Calculated properties

α-cristobalite SiO2(101) with 4.9 single silanols per nm², band of the bend of OH bonded to Si (mixed with the Si-O stretch of OH bonded to Si; motion of the slab's own bonds; the lower in wavenumber of 2 such; one mode per cell) at the reacting site before the step In-O-H* + HfCl4 → In-O-HfCl3* + HCl (earlier: InMe3 binds at O-H and loses Me as CH4, then H2O replaces the grafted group's Me with OH, releasing CH4 (twice)), 1.6 nm² cell by PBEsol (remark: not checked against measurements) => IIR per cell (E ⊥ surface) 13 km/mol